- non-crystalline InGaZnO4 formed by cooling at 3 kelvin per picosecond, O atom (bonded to 2 In and 1 Ga; 2.02 Å from the defect) at interstitial H (charge +1; as a hydroxyl; nearest metals Zn at 2.6 Å, Ga at 2.6 Å, Zn at 2.7 Å, In at 2.8 Å and In at 3.2 Å): HSE06 on r2SCAN geometries (remark: such values missed their lab check; a learned potential made the glass; includes a lasting rearrangement of the glass) ¹⁷O C_Q 4.66 MHz